{"formula": "Ge(100)(2×1)-H (one H atop each dimer atom) with 6.3 Br per nm² substituted for H", "case": "1.28 nm² cell", "xc": "r2SCAN+rVV10", "remark": "from a provisional projection", "mean ICOHP of the intact Ge–Ge back bonds before modification, for surface Ge bonded to 1 Br of the added atoms [eV]": -5.08, "⟨ICOHP⟩ of intact Ge–Ge backbonds, after modification, surface Ge with 1 added Br [eV]": -4.97}